DFT results

[DFT-r2SCAN] tetragonal TaNb9 in P4/mmm, tetragonal: average partial charge on tantalum by Bader partitioning = -0.12 e, average partial charge on niobium by Bader partitioning = 0.01 e
[r2SCAN+rVV10] OsTe2Cl12 in P-1: average partial charge on osmium by Bader partitioning = 1.54 e, average partial charge on tellurium by Bader partitioning = 1.86 e, average partial charge on chlorine by Bader partitioning = -0.44 e